Simulation summary

| Formula | Symmetry | Method | Atomic volume [Å³ per atom] |
|---|---|---|---|
| monoclinic Sc₈As₃Se₄ | C2/m | r2SCAN | 21.2 |
| Nb6AuBi | Cmcm | r2SCAN | 20.1 |